Calculated properties

1. gas-phase reaction CH3CHNCH3 → CH3CHNCH2 + H: a collision-limit estimate on ωB97M(2)//PBE0-D3(BJ) with Lindemann falloff (remark: not checked against measurements) log10 of the upper-bound rate coefficient in s⁻¹ (300 °C, 100 Pa N2 buffer gas) -17.3